Simulation summary

According to r2SCAN, Cu2 P2 Y1 in #164 has a dNN(Cu–P) of 2.33 Å and a dNN(Y–P) of 2.82 Å.
According to r2SCAN, Mn1 Sn1 Ti1 in #194 has a L* (CIELAB colour) of 75, a color coordinate a* of -2, a b* of 4 and a colour coordinate C* (CIELAB) of 5.
According to r2SCAN, Ba3SbO6 in R-3 has an average spin moment ms per O site including the moments it induces of 0.17 Bohr magnetons.
According to HSE06, Na2Ti3Cl8 in C2/m has a maximum absolute site-projected moment within Ti spheres of 1.57 Bohr magnetons.
At the r²SCAN+rVV10 level, Ta3WTe2S6 in Imm2 shows a centroid of the occupied Te 5p PDOS (EF = 0) of -2.82 eV, a S 3p electron count per atom (filled states) of 4.4 and a centroid of the occupied S 3p PDOS (EF = 0) of -3.63 eV.
At the r2SCAN level, Au3 Cu1 F9 in #20 shows a net magnetization of 0.1 Bohr magnetons per atom.
According to r²SCAN+rVV10, K3 La2 Pa1 S6 in #12 has a dNN(Pa–S) of 2.79 Å, a dNN(La–S) of 2.91 Å and a dNN(K–S) of 3.16 Å.
At the HSE06 level, rhombohedral boron subnitride B13N2 shows a maximum absolute site-projected moment within B spheres of 0.18 Bohr magnetons.
At the r2SCAN level, Al1 Cu1 Pd2 in #123 shows a computed electronic band gap of 0.0 eV.
At the r²SCAN+rVV10 level, C12H9CdN3O4 in P-1 shows an effective hole mass along a direction 12 degrees from the crystallographic b axis of 14 m_e, an effective hole mass 17° away from the [10−1] direction of 15 m_e and an effective hole mass 4° away from the [101] direction of 42 m_e.
According to r2SCAN, Si1 Y1 Zn1 in #109 has an Y 4d partial density of states at the Fermi level per eV per Y atom of 0.78, a Zn 3d partial density of states at the Fermi level per eV per Zn atom of 0.016 and a Si 3p partial density of states at the Fermi level per eV per Si atom of 0.15.
At the r2SCAN level, Ga1 Pd1 Sb1 in #216 shows a volume-specific absorption cross-section σ_abs/V of a small sphere in H₂O (400–700 nm) of 13 μm²/μm³ and a volume-specific absorption cross-section σ_abs/V of a small sphere in H₂O (700–1350 nm) of 7.2 μm²/μm³.
According to r²SCAN+rVV10 shifted to the HSE06 gap, PaSeBr2 in P21/m has a computed absorption edge offset above Eg of 0.06 eV, a direct absorption edge (α = 10 μm⁻¹) of 4.61 eV, a direct-transition absorption coefficient α(589 nm) of 0.00 per μm and an ideal solar cell efficiency η (thickness L = 0.5 μm, direct absorption) of 9.2 %.
At the r2SCAN level, Ca3 Cu1 Pt1 in #59 shows an Im ε_inter at ħω = 3 eV of 6.1 and an Im ε_inter at ħω = 5 eV of 4.7.
According to r2SCAN, Co5 Ir1 Ni6 in #71 has a nearest-neighbour spacing d(Co–Co) of 2.43 Å, a nearest-neighbour spacing d(Ni–Ni) of 2.44 Å and a dNN(Co–Ir) of 2.51 Å.
At the r²SCAN shifted to the HSE06 gap level, Ho(OH)3 (holmium trihydroxide) in #176 (remark: 4f levels left out) shows a direct absorption edge (α = 1 μm⁻¹) of 5.57 eV, a computed absorption edge offset above Eg of 0.06 eV, a direct absorption edge (α = 10 μm⁻¹) of 6.61 eV, a direct-transition absorption coefficient α(589 nm) of 0.00 per μm and an ideal solar cell efficiency η (thickness L = 0.5 μm, direct absorption) of 0.0 %.
According to r2SCAN, Au2 Ca5 Ir1 in #55 has a ħω_p of 2.49 eV, a r.m.s. Fermi speed of 4.01 ×10⁵ m/s, a figure of merit ρ0λ of 34.1 ×10⁻¹⁶ Ω m², a min. plasma freq. of 2.26 eV, a maximum plasma energy ħω_p of 2.63 eV and a resistivity–mean free path product along the best axis of 32.1 ×10⁻¹⁶ Ω m².
At the r2SCAN level, Ba5SrCa5 in P-6m2 shows a mean atomic volume of 58 A^3/atom.
At the r²SCAN with spin–orbit coupling level, PbLuCuSe3 in Cmcm shows a spin splitting of the valence band of 0.00 meV, a spin-splitting coefficient αVB of 0.00 eV Å, a magnitude of the conduction-band spin splitting of 0.00 meV and a linear spin-splitting coefficient of the conduction band of 0.00 eV Å.
At the r²SCAN+rVV10 level, Ac1 Cl1 S1 in #14 shows a shear modulus G of 18.1 GPa, an E-modulus of 46.3 GPa, a Poisson's ratio ν of 0.28, a calculated density of 5.20 g/cm³, a bulk modulus (K) of 33.7 GPa and a Ranganathan–Ostoja-Starzewski anisotropy index of 0.50.
According to r2SCAN, Ag1 La1 Zn1 in #44 has a La 5d electron count per atom (filled states) of 2.6, a centroid of the occupied La 5d PDOS (EF = 0) of -1.90 eV, a La 4f electron count per atom (filled states) of 0.2, a centroid of the occupied La 4f PDOS (EF = 0) of -1.36 eV, an Ag 4d electron count per atom (filled states) of 9.7 and a centroid of the occupied Ag 4d PDOS (EF = 0) of -5.17 eV.
According to HSE06, La4 Pt1 S2 Se1 in #10 has a computed electronic band gap of 0.0 eV.
According to HSE06, B2 Ni1 O6 V1 in #2 has a computed electronic band gap of 2.9 eV.
At the r2SCAN level, Hf1 Ir1 Zn11 in #12 shows a wavelength of the dip in R(λ) of 480 nm and a dip reflectance of 50 %.
At the r2SCAN level, Ni8Pd in I4/mmm shows a d(log moment)/d(log volume) of 0.50 and a bulk modulus (K) of 216 GPa.
According to r2SCAN, Mg2RhHg2 in I4/mmm has a Rh 4d electron count per atom (filled states) of 9.0, a centroid of the occupied Rh 4d PDOS (EF = 0) of -2.02 eV, a Hg 5d electron count per atom (filled states) of 10 and a centroid of the occupied Hg 5d PDOS (EF = 0) of -7.68 eV.
According to r2SCAN, Gd2 O4 Zn1 in #12 has an average Bader volume of Gd of 14.5 Å^3, an average Bader volume of Zn of 13.6 Å^3 and an average Bader volume of O of 14.8 Å^3.
At the r²SCAN+U level, YCrGeO5 in Pbam shows a bulk-to-shear modulus ratio of 1.96, a compressional wave velocity of 7.52 km/s, a vt of 4.15 km/s, an average sound velocity of 4.62 km/s, a Debye temperature of 618 K and a minimum phonon thermal conductivity of 1.8 W m-1 K-1.
At the r2SCAN level, Ga2 La1 Zn2 in #139 shows an Im ε_inter at ħω = 3 eV of 18 and an Im ε_inter at ħω = 5 eV of 8.1.
According to HSE06, C16H12O2S2 in #14 has a computed electronic band gap of 3.4 eV.
According to r2SCAN, Ge2 Pd1 Rh1 Sr1 in #119 has a Rh 4d electron count per atom (filled states) of 8.5, a centroid of the occupied Rh 4d PDOS (EF = 0) of -2.76 eV, a Pd 4d electron count per atom (filled states) of 9.3, a centroid of the occupied Pd 4d PDOS (EF = 0) of -3.85 eV, a Ge 4s electron count per atom (filled states) of 1.5 and a centroid of the occupied Ge 4s PDOS (EF = 0) of -9.04 eV.
At the r2SCAN level, Ga3 Ni7 Zn2 in #69 shows an average Bader volume of Ni of 11.6 Å^3, an average Bader volume of Zn of 10.9 Å^3 and an average Bader volume of Ga of 11.7 Å^3.